Calculated properties

compound  space group  case  functional  remark  EA [eV]  lab value
BaSrTe$_{2}$  R3m  (11$\bar{2}$0)-oriented surface, 4.7 Å slab  r2SCAN+D4  -  2.07  -
perovskite scandium chromite  -  (001)-oriented surface, 5.0 Å slab  r²SCAN  not the ground state  3.58  -
Sb$_{2}$SeTe$_{2}$  C2/m  two-dimensional crystal, 2L  SCAN+rVV10  -  4.57  -
Po$_{3}$Bi$_{2}$  R$\bar{3}$m  two-dimensional crystal, 2L  HSEsol  -  4.63  -
palladium chloride (PdCl$_{2}$)  -  neutral missing Pd atom (v$_\text{Pd}$) in a sheet, supercell of 36 atoms  HISS  doubtful  5.93  -
Na$_{4}$BaAs$_{2}$  R$\bar{3}$m  (10$\bar{1}$1)-oriented surface, 12.8 Å slab  HSEsol  -  1.79  -
aluminum monoxycarbide (Al$_{2}$CO)  I$\bar{4}$2d  (110)-oriented surface, 9.4 Å slab  LAK  -  3.46  -
MnSe$_{2}$O$_{5}$  C2/c  (001)-oriented surface, 12.7 Å slab  r²SCAN  -  3.04  -
Ba$_{5}$Bi$_{2}$O$_{2}$  C2/m  (010)-oriented surface, 11.1 Å slab  HISS  -  2.02  -
InGa$_{2}$Te$_{3}$  C2/m  two-dimensional crystal, 2L  vdW-DF-cx  -  3.59  -
Li$_{2}$BaSrBi$_{2}$  P$\bar{3}$m1  (11$\bar{2}$0)-oriented surface, 7.4 Å slab  HSE12s  -  2.92  -
PH$_{4}$I  P4/nmm  two-dimensional crystal, 2L  DFT-LDA  -  3.53  -
holmium oxyfluoride (HoOF)  R$\bar{3}$m  (10$\bar{1}$1)-oriented surface, 9.7 Å slab  GGA-PBEsol  -  3.79  -
SrSnS$_{2}$  Pmn2$_{1}$  (010)-oriented surface, 11.8 Å slab  HSE  -  1.97  -
hafnia (HfO$_{2}$)  Pbcn  (100)-oriented surface, 9.8 Å slab  r²SCAN  -  3.08  HfO2 (phase not stated): electron affinity 2.7 eV
LiAlTe2  I-42d  (110) surface, 20.2 Å film  TASK  -  2.77  -